Calculated properties

When Mg2CoSn (P63/mmc) is calculated with LDA, the DOS within ~0.2 eV of E_F is 0.566 states/eV per atom.